Calculated properties

With r2SCAN, we obtain for ThRhAs (thorium rhodium arsenide) [P4/nmm] a reflectance at 589 nm of 57.71 %, a refractive index at 589 nm of 2.836, an extinction coefficient at 589 nm of 3.480, a refractive index at 193 nm of 1.443 and an extinction coefficient at 193 nm of 2.181.

With r2SCAN+rVV10, we obtain for SnMoSe4 [Cm] (at 8 GPa) a reflectance at 589 nm of 50.99 %, a refractive index at 589 nm of 3.072, an extinction coefficient at 589 nm of 2.914, a refractive index at 193 nm of 1.808 and an extinction coefficient at 193 nm of 2.559.

With HSE06+BSE, we obtain for Ruddlesden-Popper Ba$_{2}$ZrO$_{4}$ [I4/mmm] ([001] axis strained uniaxially by +2%) a reflectance at 589 nm of 13.59 % and a refractive index at 589 nm of 2.167.

Calculations on Ba$_{2}$GeO$_{4}$ [I4/mmm] with BEEF-vdW yield a reflectance at 589 nm of 15.02 %, a refractive index at 589 nm of 2.265, an extinction coefficient at 589 nm of 0.000, a refractive index at 193 nm of 2.340 and an extinction coefficient at 193 nm of 0.950. In experiments on Ba2GeO4 (orthorhombic, Pnma), the refractive index is 1.83 (at 589 nm, least principal value).

With PBEsol, we obtain for Cd$_{5}$S$_{4}$Se [I4/m] ([001] axis strained uniaxially by +1%) a reflectance at 589 nm of 32.40 %, a refractive index at 589 nm of 3.631, an extinction coefficient at 589 nm of 0.200, a refractive index at 193 nm of 1.449 and an extinction coefficient at 193 nm of 2.027.

Calculations on BaSrCo$_{4}$P$_{8}$ (barium strontium cobalt phosphide) [P4/mmm] (biaxially strained by +1% in the (001) plane) with r2SCAN yield a reflectance at 589 nm of 45.12 %, a refractive index at 589 nm of 3.088, an extinction coefficient at 589 nm of 2.407, a refractive index at 193 nm of 2.035 and an extinction coefficient at 193 nm of 1.714.

Calculations on Pb$_{2}$ZnSnS$_{4}$ (lead zinc tin sulfide) [Pmm2] with PBEsol yield a reflectance at 589 nm of 44.61 %, a refractive index at 589 nm of 4.060, an extinction coefficient at 589 nm of 1.927, a refractive index at 193 nm of 1.168 and an extinction coefficient at 193 nm of 1.836.

With PBEsol, we obtain for Hf$_{2}$VIn intermetallic [P4/mmm] (biaxially strained by +0.5% in the (001) plane) a reflectance at 589 nm of 50.02 %, a refractive index at 589 nm of 4.168, an extinction coefficient at 589 nm of 2.578, a refractive index at 193 nm of 1.162 and an extinction coefficient at 193 nm of 1.951.

Calculations on AuAgPdSn intermetallic [Ama2] (constrained to the AuCuPdSn lattice) with PBEsol yield a reflectance at 589 nm of 55.12 %, a refractive index at 589 nm of 2.191, an extinction coefficient at 589 nm of 3.057, a refractive index at 193 nm of 1.573 and an extinction coefficient at 193 nm of 1.780.

Calculations on WTe$_{2}$ (tungsten telluride) [Cmce] with TPSS yield a reflectance at 589 nm of 53.93 %, a refractive index at 589 nm of 3.026, an extinction coefficient at 589 nm of 3.172, a refractive index at 193 nm of 1.858 and an extinction coefficient at 193 nm of 2.014.

With G0W0+BSE, we obtain for In$_{2}$Si$_{2}$O$_{7}$ [C2/m] (pressurized to 10 GPa) a reflectance at 589 nm of 8.494 % and a refractive index at 589 nm of 1.823.

Calculations on TiMoTaC$_{3}$ (titanium molybdenum tantalum carbide) [C2] with MS-PBEl yield a reflectance at 589 nm of 41.90 %, a refractive index at 589 nm of 2.643, an extinction coefficient at 589 nm of 2.219, a refractive index at 193 nm of 2.083 and an extinction coefficient at 193 nm of 2.439.